DFT results

HSE06-D3(BJ)//r2SCAN+rVV10 predicts that the reaction GaCH3(g) + H* → GaH(CH3)* (insertion in a surface bond) at a surface Si atom on H-terminated Si(110) (periodic cell with a 1.25 nm² cross section) (remark: not checked against measurements) has an activation energy from the adsorbed state of 0.62 eV, an ETS relative to the separated reactants of 0.14 eV, a reverse activation barrier Ea,r of 1.51 eV and a largest energy rise from any state to any later state along the reaction coordinate of 0.62 eV.

RPBE//r2SCAN+rVV10 predicts that the reaction O-Ta(NMe2)4* + H → O-Ta(NMe2)3* + HNMe2 (ligand's removal by a hydrogen atom; following O-H* + Ta(NMe2)5 → O-Ta(NMe2)4* + HNMe2; the grafted Ta is bonded to one O of the surface) on α-cristobalite SiO2(101) with 4.9 Q3 silanols (single Si-OH) per nm² (1.63 nm² slab cell) (remark: not checked against measurements; an electron probably moves on adsorption; the surface has already gained unpaired spins) has an activation energy from the adsorbed state of 0.36 eV.

r2SCAN+rVV10 gives the reaction Si-N + NH3 → Si-NH2 + H-N of one molecule with one Si-N bond in Si3N4 in non-crystalline form (reaction at the bond whose TS lies lowest of those examined) (remark: barely checked against measurements; a learned potential made the glass; probably about 0.2 eV too low, to judge by coupled cluster on molecules; the attacked bond doesn't fully break) a transition-state energy above the molecule's lowest state beside the bond of 1.33 eV.